compound & symmetry & theory & B0 [GPa] \\
\hline
Hf3TaCd2B6 & P3m1 & DFT (r2SCAN) & 169 \\